{"formula": "α-alumina", "sg": "R-3c", "case": "La substituting for Al adjacent to C substituting for Al, charge +2, spin 1/2, about C1 symmetry, nucleus: O with 4 Al at 1.85 to 1.98 Å, 4.83 Å from the atom with the most spin", "xc": "HSE06", "¹⁷O principal hyperfine coupling constant (smallest in magnitude) [MHz]": -0.17, "principal component of A(¹⁷O) with the second-largest magnitude [MHz]": -0.19, "¹⁷O principal hyperfine coupling constant (largest in magnitude) [MHz]": -9.66, "A_iso^core(¹⁷O) [MHz]": 2.46}
{"formula": "monoclinic hafnium oxide", "sg": "P21/c", "case": "Rh substituting for Hf, charge +2, spin 3/2, about C1 symmetry, nucleus: O with 1 Rh at 1.90 Å and 2 Hf at 2.11 to 2.17 Å, 1.9 Å from the atom with the most spin", "xc": "HSE06", "remark": "a lower, rearranged state exists", "¹⁷O principal hyperfine coupling constant (smallest in magnitude) [MHz]": 3.37, "principal component of A(¹⁷O) with the second-largest magnitude [MHz]": 4.89, "¹⁷O principal hyperfine coupling constant (largest in magnitude) [MHz]": -21.9, "A_iso^core(¹⁷O) [MHz]": 6.43}
{"formula": "monoclinic zirconia", "case": "Y substituting for Zr adjacent to Hf substituting for Zr, charge +1, spin 1, about C1 symmetry, nucleus: O with 2 Zr at 2.12 to 2.14 Å, 1 O at 2.26 Å and 1 Y at 2.26 Å, 2.65 Å from the atom with the most spin", "xc": "HSE06", "¹⁷O principal hyperfine coupling constant (smallest in magnitude) [MHz]": 4.56, "principal component of A(¹⁷O) with the second-largest magnitude [MHz]": 5.65, "¹⁷O principal hyperfine coupling constant (largest in magnitude) [MHz]": -109, "A_iso^core(¹⁷O) [MHz]": 32.6}
{"formula": "rutile germanium dioxide", "case": "missing Ge atom adjacent to Si substituting for Ge, charge -2, spin 1, about C1 symmetry, nucleus: O with 1 Si at 1.80 Å and 2 Ge at 1.90 to 1.96 Å, 6.33 Å from the atom with the most spin", "xc": "HSE06", "¹⁷O principal hyperfine coupling constant (smallest in magnitude) [MHz]": -3.70, "principal component of A(¹⁷O) with the second-largest magnitude [MHz]": -3.95, "¹⁷O principal hyperfine coupling constant (largest in magnitude) [MHz]": -33.8, "A_iso^core(¹⁷O) [MHz]": 8.26}
{"formula": "cubic yttrium oxide", "case": "missing Y atom adjacent to Si substituting for Y, charge -1, spin 1/2, on the Y site with 6 O at a mean 2.28 Å and the Y site with 6 O at a mean 2.28 Å, about C1 symmetry, nucleus: O with 1 Si at 1.68 Å and 3 Y at 2.53 to 2.87 Å, 2.72 Å from the atom with the most spin", "xc": "HSE06", "remark": "this charge is never the stable one", "¹⁷O principal hyperfine coupling constant (smallest in magnitude) [MHz]": -1.82, "principal component of A(¹⁷O) with the second-largest magnitude [MHz]": -2.00, "¹⁷O principal hyperfine coupling constant (largest in magnitude) [MHz]": -30.5, "A_iso^core(¹⁷O) [MHz]": 7.86}
{"formula": "rock salt magnesium oxide", "case": "missing O atom adjacent to Li substituting for Mg, charge 0, spin 1/2, about C4v symmetry, nucleus: O with 6 Mg at 2.09 to 2.11 Å, 6.33 Å from the atom with the most spin, mean of 4 alike", "xc": "HSE06", "¹⁷O principal hyperfine coupling constant (smallest in magnitude) [MHz]": -1.06, "principal component of A(¹⁷O) with the second-largest magnitude [MHz]": -1.08, "¹⁷O principal hyperfine coupling constant (largest in magnitude) [MHz]": -1.44, "A_iso^core(¹⁷O) [MHz]": 0.03}
{"formula": "wurtzite zinc oxide", "case": "Ru substituting for Zn, charge 0, spin 2, about Cs symmetry, nucleus: O with 4 Zn at 1.98 to 1.99 Å, 3.11 Å from the atom with the most spin", "xc": "HSE06", "¹⁷O principal hyperfine coupling constant (smallest in magnitude) [MHz]": -3.67, "principal component of A(¹⁷O) with the second-largest magnitude [MHz]": -3.68, "¹⁷O principal hyperfine coupling constant (largest in magnitude) [MHz]": -6.12, "A_iso^core(¹⁷O) [MHz]": 0.35}
{"formula": "anatase titanium dioxide", "case": "Cr substituting for Ti, charge -1, spin 3/2, about D2d symmetry, nucleus: O with 2 Ti at 1.87 to 1.95 Å and 1 Cr at 1.97 Å, 1.97 Å from the atom with the most spin, mean of 4 alike", "xc": "HSE06", "¹⁷O principal hyperfine coupling constant (smallest in magnitude) [MHz]": 0.58, "principal component of A(¹⁷O) with the second-largest magnitude [MHz]": 1.51, "¹⁷O principal hyperfine coupling constant (largest in magnitude) [MHz]": 3.81, "A_iso^core(¹⁷O) [MHz]": 0.03}
{"formula": "ordered Hf0.5Zr0.5O2", "sg": "Pc", "case": "O self-interstitial adjacent to Si substituting for Hf, polar orthorhombic phase, Hf and Zr in alternate (001) planes, charge -1, spin 1/2, about C1 symmetry, nucleus: O with 2 Zr at 2.03 to 2.18 Å and 1 Hf at 2.12 Å, 4.57 Å from the atom with the most spin", "xc": "HSE06", "remark": "this charge is never the stable one", "¹⁷O principal hyperfine coupling constant (smallest in magnitude) [MHz]": -1.22, "principal component of A(¹⁷O) with the second-largest magnitude [MHz]": -1.26, "¹⁷O principal hyperfine coupling constant (largest in magnitude) [MHz]": -10.8, "A_iso^core(¹⁷O) [MHz]": 2.50}
{"formula": "IGZO", "sg": "P2/m", "case": "missing Ga atom adjacent to W substituting for In, Ga and Zn ordered in rows, charge -1, spin 1/2, on the In site with 6 O at a mean 2.19 Å, about C1 symmetry, nucleus: O with 1 W at 2.00 Å, 1 Ga at 2.09 Å and 2 In at 2.27 to 2.31 Å, 2.0 Å from the atom with the most spin", "xc": "HSE06", "remark": "sensitive to the k-mesh", "¹⁷O principal hyperfine coupling constant (smallest in magnitude) [MHz]": 5.54, "principal component of A(¹⁷O) with the second-largest magnitude [MHz]": 6.00, "¹⁷O principal hyperfine coupling constant (largest in magnitude) [MHz]": -11.7, "A_iso^core(¹⁷O) [MHz]": 2.27}
{"formula": "low quartz (silica)", "case": "interstitial Li adjacent to Zr substituting for Si, charge 0, spin 1/2, about C2 symmetry, nucleus: O with 1 Si at 1.58 Å, 1 Li at 1.82 Å and 1 Zr at 2.08 Å, 2.08 Å from the atom with the most spin, mean of 2 alike", "xc": "HSE06", "¹⁷O principal hyperfine coupling constant (smallest in magnitude) [MHz]": -1.01, "principal component of A(¹⁷O) with the second-largest magnitude [MHz]": -2.08, "¹⁷O principal hyperfine coupling constant (largest in magnitude) [MHz]": -14.8, "A_iso^core(¹⁷O) [MHz]": 2.50}
{"formula": "bixbyite indium oxide", "case": "Mg substituting for In adjacent to Al substituting for In, charge 0, spin 1/2, on the In site with 6 O at a mean 2.18 Å and the In site with 6 O at a mean 2.19 Å, about C1 symmetry, nucleus: O with 1 Al at 1.97 Å and 2 In at 2.26 to 2.35 Å, with the most spin", "xc": "HSE06", "remark": "a lower, rearranged state exists", "¹⁷O principal hyperfine coupling constant (smallest in magnitude) [MHz]": 69.8, "principal component of A(¹⁷O) with the second-largest magnitude [MHz]": 71.2, "¹⁷O principal hyperfine coupling constant (largest in magnitude) [MHz]": -280, "A_iso^core(¹⁷O) [MHz]": 101}
{"formula": "A-lanthanum oxide", "case": "Zr substituting for La adjacent to Al substituting for La, charge 0, spin 1/2, about Cs symmetry, nucleus: O with 1 Al at 1.84 Å, 1 Zr at 2.20 Å and 2 La at 2.49 Å, 2.2 Å from the atom with the most spin", "xc": "HSE06", "remark": "this charge is never the stable one", "¹⁷O principal hyperfine coupling constant (smallest in magnitude) [MHz]": -6.95, "principal component of A(¹⁷O) with the second-largest magnitude [MHz]": -7.13, "¹⁷O principal hyperfine coupling constant (largest in magnitude) [MHz]": -10.7, "A_iso^core(¹⁷O) [MHz]": 0.23}